Simulation summary

With hybrid DFT (HSE06), we obtain for wolframite-type scandium tantalate (elements: metals) a minimum site-exchange energy of two unlike atoms of 1.01 eV.